First-principles data

Q: What does transition-state theory on rev-vdW-DF2//r2SCAN+rVV10 give for the etch step HCl(g) → Cl (on 1 Al) + H (on 1 O) (HCl splitting its H-Cl bond, starting over Al and O) on a-Al2O3 with a surface fluorine concentration of 7.2 at./nm² (1.11 nm² cell) (remark: not checked against measurements; a lower path may exist; a surface atom is also pulled from its site; one patch of a glass that a learned potential made; the surface is metastable, as it has a lower form)?
A: The log10(r/s⁻¹) for barrier crossing per vacant site from the gas at 1 Torr and 250 °C is 4.9, the log10(r/s⁻¹) for barrier crossing per vacant site from the gas at 1 Torr and 600 °C is 4.1, the common logarithm of the rate coefficient in s⁻¹ for crossing the barrier from the adsorbed state at 25 °C is 6.8, the common logarithm of the rate coefficient in s⁻¹ for crossing the barrier from the adsorbed state at 250 °C is 9.5 and the common logarithm of the rate coefficient in s⁻¹ for crossing the barrier from the adsorbed state at 600 °C is 10.9.

Q: What does transition-state theory on rev-vdW-DF2//r2SCAN+rVV10 give for the etch step H2O2(g) → H2O (near the surface, with no covalent bond to it) + O (on its neighbour Si and the site's own Si), with the surface's Si-Si (the named bond) parted (the first reaction of H2O2 near the Si-Si back bond of (*Si)2(*SiH)SiF) on silicon (100)-(2×1) with a single hydrogen on each dimer atom (1.18 nm² cell) (remark: r2SCAN+rVV10 missed its lab check on barriers; another bond may react more easily)?
A: The log10(rate/s⁻¹) per free site, from the gas at 1 Torr and 25 °C is -0.8, the log10(rate/s⁻¹) per free site, from the gas at 1 Torr and 250 °C is 0.3, the log10(rate/s⁻¹) per free site, from the gas at 1 Torr and 600 °C is 1.1, the log10 of the unimolecular rate constant in s⁻¹ at 25 °C, adsorbed state to transition state is 4.6, the log10 of the unimolecular rate constant in s⁻¹ at 250 °C, adsorbed state to transition state is 7.8 and the log10 of the unimolecular rate constant in s⁻¹ at 600 °C, adsorbed state to transition state is 9.5.

Task: estimate the transition-state theory on rev-vdW-DF2//r2SCAN+rVV10 result for the etch step *NH + HF(g) → F (on 1 Al) + *NH-H (HF splitting its H-F bond) on (10-10) face of AlN with one F adsorbed on each topmost Al site and one H on each topmost N site (0.93 nm² cell) (remark: not checked against measurements).
Answer: log10(r/s⁻¹) for barrier crossing per vacant site from the gas at 1 Torr and 25 °C -17.8, log10(r/s⁻¹) for barrier crossing per vacant site from the gas at 1 Torr and 250 °C -9.3, log10(r/s⁻¹) for barrier crossing per vacant site from the gas at 1 Torr and 600 °C -4.6, common logarithm of the rate coefficient in s⁻¹ for crossing the barrier from the adsorbed state at 25 °C -15.2, common logarithm of the rate coefficient in s⁻¹ for crossing the barrier from the adsorbed state at 250 °C -3.7 and common logarithm of the rate coefficient in s⁻¹ for crossing the barrier from the adsorbed state at 600 °C 2.4

Q: What does transition-state theory on rev-vdW-DF2//r2SCAN+rVV10 give for the etch step (*O)3Si(SH) + H2O(g) → (*O)3Si(OH) + H2S(g) (H2O replacing SH) on α-cristobalite SiO2(101) with 4.9 single silanols per nm² (1.63 nm² cell) (remark: r2SCAN+rVV10 missed its lab check on barriers; a higher saddle may lie on the way)?
A: The log10(r/s⁻¹) for barrier crossing per vacant site from the gas at 1 Torr and 25 °C is -8.5, the log10(r/s⁻¹) for barrier crossing per vacant site from the gas at 1 Torr and 250 °C is -4.1, the log10(r/s⁻¹) for barrier crossing per vacant site from the gas at 1 Torr and 600 °C is -1.6, the common logarithm of the rate coefficient in s⁻¹ for crossing the barrier from the adsorbed state at 25 °C is -8.4, the common logarithm of the rate coefficient in s⁻¹ for crossing the barrier from the adsorbed state at 250 °C is 0.6 and the common logarithm of the rate coefficient in s⁻¹ for crossing the barrier from the adsorbed state at 600 °C is 5.3.